rev-vdW-DF2 on r2SCAN+rVV10 geometries run on densified amorphous SiO2, one HF molecule, at one cell's bottleneck, in a ring of 10 Si and 10 O atoms, centred 1.87 Å from the nearest atom of the undisturbed glass, closest contact H to O 1.58 Å (remark: not checked against measurements; the glass is a bond-switching model) finished: gas permeation barrier, taken as the maximum insertion energy along the easiest path through the glass with respect to the free gas = 0.92 eV, Ea for diffusion (highest transition state on the easiest route through the glass vs. the most stable site) = 1.33 eV
r2SCAN on r2SCAN+rVV10 geometries run on amorphous InGaZnO4 bearing 6.9 OH groups per square nanometer, intact adsorbed Zr(NMe2)4, θ = 0.86 nm⁻² (remark: one small patch, and a learned potential made the glass; the surface is metastable, as it has a lower form; at best metastable, as a reacted form is lower) finished: change in the vacuum energy level from the adsorbate-free to the adsorbate-covered surface = -0.46 eV